Within DFT-LDA, K3NaH4 (Pm-3m) (remark: doubtful: the cell and its end members may not have kept one structure) is found to have an energy of mixing from KH and NaH in the Fm-3m structure of 34.21 meV/atom.